Compound & System & Functional & Remark & Minimum Al–O bond length [Å] & Longest Al–O bond length [Å] \\
\hline
bare amorphous Al2O3 substrate & surface Al atom (bonded to 4 O; 2.4 Å below the adsorbate-free surface's top heavy atom) beside intact adsorbed AlCl3, at a coverage of 0.90/nm² & r2SCAN+rVV10 & one small patch, and a learned potential made the glass; partly dissociated, with a bond stretched by over 18%; a bond of the surface opens & 1.76 & 1.79 \\